LAK on r2SCAN geometries run on a-InGaZnO (In:Ga:Zn = 3:2:1), O atom (neighbours Ga at 1.91 Å (which has 4 O), In at 2.05 Å (5 O), In at 2.14 Å (5 O); 2.52 Å from the defect) at an O vacancy holding one H (charge -1; as H on metal; the missing O was bonded to 2 In, 1 Ga and 1 Zn; nearest metals Ga at 1.9 Å, Zn at 2.1 Å, In at 2.2 Å, In at 2.4 Å and In at 3.6 Å) (remark: such values missed their lab check; a learned potential made the glass; it may ionize in a larger cell; metals trap two of the electrons, and in HSE06 such forms are almost never as stable as charge +1) finished: ¹⁷O quadrupolar coupling constant C_Q = 3.21 MHz, electric-field-gradient (EFG) asymmetry η = 0.42